Computed values

## lanthanum tritelluride (LaTe3) [Cmcm]
r²SCAN+rVV10 results
ε1 at 633 nm: -2.0
Im(ε) at 633 nm: 2.5

## Y2Pt2In [P4/mbm]
DFT (r2SCAN) results
ε1 at 633 nm: -0.58
Im(ε) at 633 nm: 17

## BaMn3Ge2 [P63/mmc]
DFT (r2SCAN) results
ε1 at 633 nm: 3.9
Im(ε) at 633 nm: 11

## BaSr2LaIn4 [R-3m]
DFT (r2SCAN) results
ε1 at 633 nm: -8.9
Im(ε) at 633 nm: 21

## Sc4CuGaO [Cmcm]
DFT (r2SCAN) results
ε1 at 633 nm: 0.45
Im(ε) at 633 nm: 21

## BaZnIn [P63/mmc]
DFT (r2SCAN) results
ε1 at 633 nm: -6.7
Im(ε) at 633 nm: 9.5

## La3Ag2Al4 [C2/m]
DFT (r2SCAN) results
ε1 at 633 nm: -2.5
Im(ε) at 633 nm: 23

## SrPdZrS3 [P21/m]
DFT (r2SCAN) results
ε1 at 633 nm: 9.7
Im(ε) at 633 nm: 2.7

## Y4AlSe3 [Pm-3m]
DFT (r2SCAN) results
ε1 at 633 nm: -0.68
Im(ε) at 633 nm: 7.8

## Hf6GaAs2 [P-62m]
DFT (r2SCAN) results
ε1 at 633 nm: 0.23
Im(ε) at 633 nm: 33

## Ca3Pt6SiB2 [R-3m]
DFT (r2SCAN) results
ε1 at 633 nm: -6.6
Im(ε) at 633 nm: 14

## Hf3Ni2Zn9 [Immm]
DFT (r2SCAN) results
ε1 at 633 nm: -4.3
Im(ε) at 633 nm: 16